At the r²SCAN level, the (110) surface of CuSc5O8 in C2 shows a surface energy of 1.2 J/m2.
According to r²SCAN, monoclinic Hf2Sn (100) in C2/m, monoclinic has a surface energy of 1.6 J/m2.
At the r²SCAN+rVV10 level, the (100) surface of Tl2Se2O7 in C2/c shows a surface energy of 0.2 J/m2.
According to r²SCAN, cubic Ce2Rh2O7 (331) in Fd-3m, cubic (remark: may be polar) has a surface energy of 1.2 J/m2.
According to r²SCAN, hexagonal ScPtP (10-11) in P-62m, hexagonal has a surface energy of 1.3 J/m2.
At the r²SCAN level, cubic Ti3TaIr2O (110) in Fd-3m, cubic shows a surface energy of 2.4 J/m2.
According to r²SCAN, hexagonal YTiNb2S6 (11-22) in P6_322, hexagonal (remark: perhaps lowered by a distortion) has a surface energy of 1.0 J/m2.
At the r²SCAN level, the (0001) surface of NiZr2N2Se2 in R-3m (remark: may be polar) shows a surface energy of 1.8 J/m2.
At the r²SCAN level, the (001) surface of TaW2Au in P4/nmm shows a surface energy of 1.6 J/m2.
According to r²SCAN+rVV10, tetragonal AgBe2AlTe4 (101) in I-42m, tetragonal has a surface energy of 0.5 J/m2.
According to r²SCAN+rVV10, monoclinic Cd6ZnSb2Te4 (11-1) in C2/c, monoclinic (remark: perhaps lowered by a distortion) has a surface energy of 0.4 J/m2.
At the r²SCAN level, trigonal Hf4SbN4Te (0001) in P-3m1, trigonal shows a surface energy of 0.6 J/m2.
At the r²SCAN level, the (10-11) surface of SrPd4B in P6/mmm shows a surface energy of 1.3 J/m2.
At the r²SCAN level, cubic Rh2FeIn (110) in Fm-3m, cubic shows a surface energy of 1.6 J/m2.
At the PBEsol level, hexagonal ScZrRe3Al (10-11) in P6_3mc, hexagonal shows a surface energy of 2.8 J/m2.
According to r²SCAN+rVV10, hexagonal Ba2CuSi3 (30-31) in P6/mmm, hexagonal has a surface energy of 1.0 J/m2.
According to r²SCAN, orthorhombic Cs2Li2CuGaSe4 (031) in C222, orthorhombic has a surface energy of 0.4 J/m2.
At the r²SCAN level, hexagonal WOs3Ir3 (21-31) in P6_3/m, hexagonal shows a surface energy of 3.5 J/m2.
According to r²SCAN, tetragonal NiIr3Si2 (100) in P-4m2, tetragonal (treated as non-magnetic) has a surface energy of 2.2 J/m2.
At the r²SCAN level, monoclinic BeB6C (201) in C2/m, monoclinic shows a surface energy of 3.0 J/m2.
At the r²SCAN+rVV10 level, the (0001) surface of Mg2In2SeS4 in P-3m1 shows a surface energy of 0.1 J/m2.
According to r²SCAN+rVV10, monoclinic SiTeSe (10-1) in Cc, monoclinic (remark: may be polar) has a surface energy of 0.5 J/m2.
According to r²SCAN, monoclinic TiW2O6 (010) in P2_1/c, monoclinic has a surface energy of 2.0 J/m2.
According to r²SCAN+rVV10, orthorhombic NaLiNb2Te4 (010) in Pnnm, orthorhombic has a surface energy of 0.5 J/m2.
According to r²SCAN, monoclinic Ni5Si4 (110) in P2_1/m, monoclinic (treated as non-magnetic) has a surface energy of 1.9 J/m2.
At the r²SCAN+rVV10 level, the (0001) surface of KBC7 in P-6m2 (remark: may be polar) shows a surface energy of 0.6 J/m2.
According to r²SCAN, the (210) surface of Li3Fe4Ir8Si in Pm-3m has a surface energy of 2.5 J/m2.
At the r²SCAN level, monoclinic In8Ga7Al16RhO48 (100) in P2, monoclinic shows a surface energy of 0.6 J/m2.
At the r²SCAN level, orthorhombic W2Mn4Fe8Si4Bi5 (100) in Cmmm, orthorhombic shows a surface energy of 0.6 J/m2.
At the r²SCAN level, the (100) surface of Tl4MoO5 in I-4 shows a surface energy of 0.2 J/m2.
According to r²SCAN, tetragonal BaSr2BiI3 (102) in P4/mmm, tetragonal has a surface energy of 0.3 J/m2.
According to r²SCAN+rVV10, the (100) surface of ScZrTe4 in P2/m has a surface energy of 0.2 J/m2.